First-principles data

Mg2Sc3Y in P4/mmm, #123
functional: r2SCAN meta-GGA
yttrium 4d density of states at the Fermi energy per eV per yttrium atom: 1.06
scandium 3d density of states at the Fermi energy per eV per scandium atom: 1.27

AlAsBa2Bi in P2_1/m, #11
functional: r2SCAN+rVV10
barium 5d density of states at the Fermi energy per eV per barium atom: 0.43
aluminum 3p density of states at the Fermi energy per eV per aluminum atom: 0.48
bismuth 6s density of states at the Fermi energy per eV per bismuth atom: 0.059
bismuth 6p density of states at the Fermi energy per eV per bismuth atom: 0.19
arsenic 4s density of states at the Fermi energy per eV per arsenic atom: 0.005
arsenic 4p density of states at the Fermi energy per eV per arsenic atom: 0.12

C4Nb2Ti3 in C2/m, #12
functional: r2SCAN meta-GGA
titanium 3d density of states at the Fermi energy per eV per titanium atom: 0.37
niobium 4d density of states at the Fermi energy per eV per niobium atom: 0.63
carbon 2p density of states at the Fermi energy per eV per carbon atom: 0.077

CuNi3Pt2 in C2/m, #12
functional: r2SCAN meta-GGA
nickel 3d density of states at the Fermi energy per eV per nickel atom: 1.29
platinum 5d density of states at the Fermi energy per eV per platinum atom: 0.66
copper 3d density of states at the Fermi energy per eV per copper atom: 0.26

YAg5Zn7 in Imm2
functional: r2SCAN meta-GGA
yttrium 4d density of states at the Fermi energy per eV per yttrium atom: 1.70
silver 4d density of states at the Fermi energy per eV per silver atom: 0.056
zinc 3d density of states at the Fermi energy per eV per zinc atom: 0.007

AuLaPd6 in P4/mmm, #123
functional: r2SCAN meta-GGA
lanthanum 5d density of states at the Fermi energy per eV per lanthanum atom: 0.26
lanthanum 4f density of states at the Fermi energy per eV per lanthanum atom: 0.022
palladium 4d density of states at the Fermi energy per eV per palladium atom: 0.58
gold 5d density of states at the Fermi energy per eV per gold atom: 0.20

Al2MgPdSc4 in R-3m, #166
functional: r2SCAN meta-GGA
scandium 3d density of states at the Fermi energy per eV per scandium atom: 0.62
palladium 4d density of states at the Fermi energy per eV per palladium atom: 0.22
aluminum 3p density of states at the Fermi energy per eV per aluminum atom: 0.15

BCoMn in Pnma, #62
functional: r2SCAN meta-GGA
manganese 3d density of states at the Fermi energy per eV per manganese atom: 0.43
cobalt 3d density of states at the Fermi energy per eV per cobalt atom: 0.71
boron 2p density of states at the Fermi energy per eV per boron atom: 0.19

Ga3N3Sc4Y2 in C2/c, #15
functional: r2SCAN meta-GGA
yttrium 4d density of states at the Fermi energy per eV per yttrium atom: 0.32
scandium 3d density of states at the Fermi energy per eV per scandium atom: 0.32
gallium 4s density of states at the Fermi energy per eV per gallium atom: 0.017
gallium 4p density of states at the Fermi energy per eV per gallium atom: 0.12
nitrogen 2p density of states at the Fermi energy per eV per nitrogen atom: 0.016

CMgSc2 in P6_3/mmc, #194
functional: r2SCAN meta-GGA
scandium 3d density of states at the Fermi energy per eV per scandium atom: 0.47
carbon 2p density of states at the Fermi energy per eV per carbon atom: 0.043

Ca5Sn4 in C2/m
functional: r2SCAN meta-GGA
calcium 3d density of states at the Fermi energy per eV per calcium atom: 0.31
tin 5s density of states at the Fermi energy per eV per tin atom: 0.023
tin 5p density of states at the Fermi energy per eV per tin atom: 0.24

Y2VIr4Si3 in P-4m2
functional: r2SCAN meta-GGA
yttrium 4d density of states at the Fermi energy per eV per yttrium atom: 0.67
vanadium 3d density of states at the Fermi energy per eV per vanadium atom: 1.18
iridium 5d density of states at the Fermi energy per eV per iridium atom: 0.30
silicon 3p density of states at the Fermi energy per eV per silicon atom: 0.30

PdY3Zn3 in Imm2, #44
functional: r2SCAN meta-GGA
yttrium 4d density of states at the Fermi energy per eV per yttrium atom: 1.15
palladium 4d density of states at the Fermi energy per eV per palladium atom: 0.13
zinc 3d density of states at the Fermi energy per eV per zinc atom: 0.011

Cu2In4La in Pnma, #62
functional: r2SCAN meta-GGA
lanthanum 5d density of states at the Fermi energy per eV per lanthanum atom: 0.54
lanthanum 4f density of states at the Fermi energy per eV per lanthanum atom: 0.096
copper 3d density of states at the Fermi energy per eV per copper atom: 0.070
indium 5s density of states at the Fermi energy per eV per indium atom: 0.063
indium 5p density of states at the Fermi energy per eV per indium atom: 0.24

YHg in Pm-3m
functional: r2SCAN meta-GGA
yttrium 4d density of states at the Fermi energy per eV per yttrium atom: 1.01
mercury 5d density of states at the Fermi energy per eV per mercury atom: 0.032

BiErPt in F-43m, #216
functional: r2SCAN meta-GGA
erbium 5d density of states at the Fermi energy per eV per erbium atom: 0.035
platinum 5d density of states at the Fermi energy per eV per platinum atom: 0.001
bismuth 6s density of states at the Fermi energy per eV per bismuth atom: 0.003
bismuth 6p density of states at the Fermi energy per eV per bismuth atom: 0.009

CaPdPtGa5 in Imm2
functional: r2SCAN meta-GGA
calcium 3d density of states at the Fermi energy per eV per calcium atom: 0.18
palladium 4d density of states at the Fermi energy per eV per palladium atom: 0.15
platinum 5d density of states at the Fermi energy per eV per platinum atom: 0.19
gallium 4s density of states at the Fermi energy per eV per gallium atom: 0.043
gallium 4p density of states at the Fermi energy per eV per gallium atom: 0.23

AsMnRh2 in Immm, #71
functional: r2SCAN meta-GGA
manganese 3d density of states at the Fermi energy per eV per manganese atom: 0.21
rhodium 4d density of states at the Fermi energy per eV per rhodium atom: 0.35
arsenic 4s density of states at the Fermi energy per eV per arsenic atom: 0.061
arsenic 4p density of states at the Fermi energy per eV per arsenic atom: 0.19

CrPt14V in P4/mmm, #123
functional: r2SCAN meta-GGA
vanadium 3d density of states at the Fermi energy per eV per vanadium atom: 1.29
chromium 3d density of states at the Fermi energy per eV per chromium atom: 1.10
platinum 5d density of states at the Fermi energy per eV per platinum atom: 1.08

CoAsTe in P21/c
functional: r2SCAN meta-GGA
cobalt 3d density of states at the Fermi energy per eV per cobalt atom: 0.20
arsenic 4s density of states at the Fermi energy per eV per arsenic atom: 0.019
arsenic 4p density of states at the Fermi energy per eV per arsenic atom: 0.057
tellurium 5s density of states at the Fermi energy per eV per tellurium atom: 0.014
tellurium 5p density of states at the Fermi energy per eV per tellurium atom: 0.066

Co2LaSbSn in P4/nmm, #129
functional: r2SCAN meta-GGA
lanthanum 5d density of states at the Fermi energy per eV per lanthanum atom: 0.58
lanthanum 4f density of states at the Fermi energy per eV per lanthanum atom: 0.099
cobalt 3d density of states at the Fermi energy per eV per cobalt atom: 1.09
tin 5s density of states at the Fermi energy per eV per tin atom: 0.029
tin 5p density of states at the Fermi energy per eV per tin atom: 0.34
antimony 5s density of states at the Fermi energy per eV per antimony atom: 0.028

AgBa2Pt4Zn3 in P-4m2, #115
functional: r2SCAN meta-GGA
barium 5d density of states at the Fermi energy per eV per barium atom: 0.20
platinum 5d density of states at the Fermi energy per eV per platinum atom: 0.13
silver 4d density of states at the Fermi energy per eV per silver atom: 0.034
zinc 3d density of states at the Fermi energy per eV per zinc atom: 0.006

Sc4GaN2S in P-6m2
functional: r2SCAN meta-GGA
scandium 3d density of states at the Fermi energy per eV per scandium atom: 0.65
gallium 4s density of states at the Fermi energy per eV per gallium atom: 0.026
gallium 4p density of states at the Fermi energy per eV per gallium atom: 0.32
nitrogen 2p density of states at the Fermi energy per eV per nitrogen atom: 0.032
sulfur 3p density of states at the Fermi energy per eV per sulfur atom: 0.039

TiVInC in P-3m1
functional: r2SCAN meta-GGA
titanium 3d density of states at the Fermi energy per eV per titanium atom: 0.52
vanadium 3d density of states at the Fermi energy per eV per vanadium atom: 1.23
indium 5s density of states at the Fermi energy per eV per indium atom: 0.018
indium 5p density of states at the Fermi energy per eV per indium atom: 0.16
carbon 2p density of states at the Fermi energy per eV per carbon atom: 0.039